Simulation summary

* gallium(III) arsenide [F-43m, cubic], coherent twin boundary on (111), a rotation twin, under 3% compressive strain along the plane's normal, counting the work against that constant stress: LDA on r2SCAN geometries electron potential energy discontinuity at the fault, positive if higher on the cation-face side -0.002 eV
* ZnTe [F-43m], intrinsic stacking fault on (111): PBEsol on r2SCAN geometries electron potential energy discontinuity at the fault, positive if higher on the cation-face side -0.022 eV
* CdS [P63mc], I2 stacking fault on (0001), under 3% compressive strain along the plane's normal, counting the work against that constant stress: HSE06 on r2SCAN geometries electron potential energy discontinuity at the fault, positive if higher on the cation-face side -0.115 eV
* silicon carbide [P63mc, hexagonal], I3 (T2) stacking fault on (0001): HSE06 on r2SCAN geometries electron potential energy discontinuity at the fault, positive if higher on the cation-face side -0.254 eV
* cadmium telluride [F-43m, cubic], intrinsic stacking fault on (111), under 3% compressive strain along the plane's normal, counting the work against that constant stress: HSE06 on r2SCAN geometries electron potential energy discontinuity at the fault, positive if higher on the cation-face side 0.021 eV
* boron phosphide [F-43m, cubic], intrinsic stacking fault on (111): PBEsol on r2SCAN geometries electron potential energy discontinuity at the fault, positive if higher on the cation-face side -0.100 eV
* zinc sulphide [F-43m, cubic], coherent twin boundary on (111), a rotation twin, under 3% tensile strain along the plane's normal, counting the work against that constant stress: LDA on r2SCAN geometries electron potential energy discontinuity at the fault, positive if higher on the cation-face side 0.001 eV
* zinc(II) oxide [P63mc, hexagonal], extrinsic stacking fault on (0001): PBEsol on r2SCAN geometries electron potential energy discontinuity at the fault, positive if higher on the cation-face side -0.216 eV
* gallium(III) phosphide [F-43m, cubic], coherent twin boundary on (111), a rotation twin, under 2% compressive biaxial strain in the plane: HSE06 on r2SCAN geometries electron potential energy discontinuity at the fault, positive if higher on the cation-face side -0.006 eV
* aluminum nitride [P63mc, hexagonal], I1 stacking fault on (0001), under 3% compressive strain along the plane's normal, counting the work against that constant stress: HSE06 on r2SCAN geometries electron potential energy discontinuity at the fault, positive if higher on the cation-face side -0.407 eV
* ZnSe [F-43m], intrinsic stacking fault on (111), under 3% tensile strain along the plane's normal, counting the work against that constant stress: LDA on r2SCAN geometries electron potential energy discontinuity at the fault, positive if higher on the cation-face side 0.000 eV
* aluminum arsenide [F-43m, cubic], coherent twin boundary on (111), a rotation twin, under 3% compressive strain along the plane's normal, counting the work against that constant stress: LDA on r2SCAN geometries electron potential energy discontinuity at the fault, positive if higher on the cation-face side 0.034 eV